First-principles data

- PdNi4Hf (F-43m), (110) facet, spin-restricted: GGA-PBEsol surface energy per unit area 2.60 J/m2
- Al16MnBa7O32 (P1): r²SCAN enthalpy of formation -3.25 eV per atom
- Cd3MgSe4 (P-43m): HSEsol mean atomic volume 27.4 Å³/atom
- In2Fe (P4/mmm): r²SCAN maximum atomic magnetic moment μ_max 2.75 μB, magnetisation μ0M 0.00 T, modulus of the electron spin polarization P(EF) 0.00 %, energy by which FM order is favored over the best competing order -63 meV per magnetic atom
- Zn2PbGeN4 (Pmn21): HSE enthalpy of formation 0.14 eV per atom
- defect chalcopyrite CdIn2Te4 (I-4): NEVPT2 Co²⁺ ⁴T_1(F) absorption band energy 0.707 eV, Co²⁺ ⁴A_2 → ⁴T_1(P) transition energy 2.28 eV
- Ce4Rh4Si3 (C2/c): r2SCAN, from the Fermi surface direction-averaged plasma frequency 1.40 eV
- Ni12Fe3W (P4/mmm): r²SCAN mean atomic volume 11.1 Å³/atom